First-principles data

4H-SiC (P63mc), interstitial Ti
functional: r2SCAN with HSE06 band edges
remark: a lower state may be missing
highest stable charge state: 4 e
lowest stable charge state: 0.00 e

tetragonal BaTiO3 (P4mm), interstitial As
functional: HSE06
remark: the perfect host is probably unstable at 0 K; a lower state may be missing; this method missed its lab check
highest stable charge state: 5 e
lowest stable charge state: -1 e

greenockite (cadmium sulfide), Sb incorporated on the Cd sublattice (Sb$_{Cd}$)
functional: r2SCAN+rVV10 with HSE06 band edges
remark: a further charge may be stable; a charge may not be stable
highest stable charge state: 3 e

B4C (Cm), interstitial F
functional: DD-RSH-CAM
remark: a lower state may be missing; this method missed its lab check
highest stable charge state: 1 e
lowest stable charge state: -1 e